Calculated properties

AuAgSn [P4/nmm, no. 129] / r²SCAN+SOC / ΔE_f -0.07 eV per atom
K2SrNi2S4 [C2/m, no. 12] / MACE-MPA-0 (machine-learned potential) / ΔE_f -0.96 eV per atom
BaIr2BP [I4mm, no. 107] / vdW-DF / ΔE_f -0.74 eV per atom
ordered ZnS0.25Se0.5Te0.25 [Amm2, no. 38] / GGA-PBEsol / ΔE_f -0.60 eV per atom
HgScAu2Si2 [P-6m2, no. 187] / vdW-DF-cx / ΔE_f -0.39 eV per atom
Zr2PdCu [P4/mmm] / GGA-PBEsol / ΔE_f -0.37 eV per atom
ZrAu4Zn3 [P4/mmm, no. 123] / AM05 / ΔE_f -0.34 eV per atom
BaZnSbH [P3m1, no. 156] / MACE-MPA-0+D3(BJ) (machine-learned potential) / ΔE_f -0.71 eV per atom
ZrPd2O6 [P-31m, no. 162] / SevenNet-l3i5 (machine-learned potential) / ΔE_f -1.27 eV per atom
MnPd7 [Fm-3m, no. 225] / HSE (remark: not the ground state) / ΔE_f -0.31 eV per atom
CaRu2C2 [Fddd, no. 70] / HSE / ΔE_f -0.15 eV per atom
NaBa2TaO5 [Immm, no. 71] / MACE-MPA-0 (machine-learned potential) / ΔE_f -2.71 eV per atom
InSbO4 [F-43m] / GGA-PBEsol / ΔE_f -1.09 eV per atom
Sc2Rh4CuPtB2 [I4/mmm, no. 139] / HSE / ΔE_f -0.86 eV per atom
CaAg2Sn [Fm-3m] / r²SCAN / ΔE_f -0.34 eV per atom
LaYRu2Si2 [P4mm, no. 99] / optB86b-vdW / ΔE_f -0.78 eV per atom